First-principles data

Compound & System & Theory & Remark & Quadrupole coupling C_Q of ¹⁷O [MHz] \\
\hline
amorphous In-Ga-Zn-O (In:Ga:Zn = 2:1:1) & O atom (bonded to 1 In, 1 Ga and 2 Zn; 3.51 Å from the defect) at interstitial H (charge +1; as a hydroxyl; nearest metals Zn at 2.4 Å, In at 2.6 Å, Zn at 2.6 Å, Ga at 2.7 Å and In at 2.8 Å) & LAK on r2SCAN geometries & such values missed their lab check; a learned potential made the glass; includes a lasting rearrangement of the glass & 4.26 \\